r2SCAN+rVV10 run on H-terminated Si0.5Ge0.5(100)-(2×1) with one H per dimer atom, etch step (*Ge)(*Si)(*SiH)Ge(OH) + H2O(g) + H2O(g) → (*Ge)(*SiH)Ge(OH)2 + *SiH + H2O(g) (H2O breaking the Ge-Si back bond, with a second H2O as the proton's relay), initial d(Ge–O) = 1.81 Å, d(Ge–Si) = 2.40 and 2.48 Å, d(Ge–Ge) = 2.45 Å at the reacting Ge, cleaved bond 2.40 Å, cell area 1.22 nm² (remark: one random arrangement of the alloy) finished: equilibrium length of the product's new Ge-O bond = 1.79 Å, equilibrium length of the product's new Si-H bond = 1.48 Å